Calculated properties

InAl5NAs5 (Pmm2) by GFN1-xTB (tight binding) (remark: without LO-TO splitting) => top zone-centre optical mode 422 1/cm
Co2NiCu3 (P3m1) by MACE-MPA-0 (machine-learned potential) (remark: without LO-TO splitting) => top zone-centre optical mode 252 1/cm
Cs2YScTe4 (P-3m1) by SevenNet-l3i5 (machine-learned potential) (remark: without LO-TO splitting) => top zone-centre optical mode 214 1/cm
CaAg2SnSSe3 (P1) by MACE-MPA-0 (machine-learned potential) (remark: without LO-TO splitting) => top zone-centre optical mode 315 1/cm
AgAl2Te4 (P-42m) by LDA (remark: without LO-TO splitting) => top zone-centre optical mode 352 1/cm
AgZnAs (P63mc) by PBEsol (remark: without LO-TO splitting) => top zone-centre optical mode 228 1/cm
Pb2Sn2S3Te (Cm) by SevenNet-0 (machine-learned potential) (remark: without LO-TO splitting) => top zone-centre optical mode 202 1/cm
Ba2Pd4AuSb3 (P-4m2) by PBEsol (remark: without LO-TO splitting) => top zone-centre optical mode 179 1/cm
Cs2TeCl4Br2 (I4/mmm) by PBEsol (remark: without LO-TO splitting) => top zone-centre optical mode 263 1/cm
CoPd4Sn5 (P4/mmm) by MACE-MPA-0 (machine-learned potential) (remark: without LO-TO splitting) => top zone-centre optical mode 161 1/cm
NiPd2CuSn4 (C2/m) by PBEsol (remark: without LO-TO splitting) => top zone-centre optical mode 236 1/cm
PbSnCdSe3 (I4mm) by PET-OMAD-S (machine-learned potential) (remark: without LO-TO splitting) => top zone-centre optical mode 158 1/cm
Gd3O2F4 (I4/mmm) by r²SCAN (remark: without LO-TO splitting) => top zone-centre optical mode 521 1/cm
ZrOsCoGa (F-43m) by PBEsol (remark: without LO-TO splitting) => top zone-centre optical mode 228 1/cm
HgSnSe (R3m) by SevenNet-0 (machine-learned potential) (remark: without LO-TO splitting) => top zone-centre optical mode 206 1/cm
La3Ag3Sb4 (I-43d) by PET-OMat-S (machine-learned potential) (remark: without LO-TO splitting) => top zone-centre optical mode 159 1/cm
TiSiP (P4/nmm) by SevenNet-l3i5 (machine-learned potential) (remark: without LO-TO splitting) => top zone-centre optical mode 437 1/cm
RuGa2 (P4/mmm) by PBEsol (remark: without LO-TO splitting) => top zone-centre optical mode 245 1/cm
ZrCu4Al8 (I4/mmm) by PET-OMat-S (machine-learned potential) (remark: without LO-TO splitting) => top zone-centre optical mode 405 1/cm
BaGaO3 (Pm-3m) by LDA (remark: without LO-TO splitting) => top zone-centre optical mode 545 1/cm
Pt5Ag3 (R-3m) by EAM (force field) (remark: without LO-TO splitting) => top zone-centre optical mode 229 1/cm
K2CdGeSe4 (I-4) by PET-MAD-S 1.6 (machine-learned potential) (remark: without LO-TO splitting) => top zone-centre optical mode 268 1/cm
hcp Ni (P63/mmc) by r²SCAN (remark: without LO-TO splitting) => top zone-centre optical mode 295 1/cm
BaFeRhO6 (P312) by MACE-MPA-0 (machine-learned potential) (remark: without LO-TO splitting) => top zone-centre optical mode 575 1/cm